First-principles data

## Na2AlGaTe4 (space group Pc)
HSE06 results
calculated band-gap energy: 2.6 eV

## Sb2S3, 2D sheet, uniaxially strained by +1.6% along a shortest lattice vector, transverse dimensions unchanged
PBEsol results
calculated band-gap energy: 1.0 eV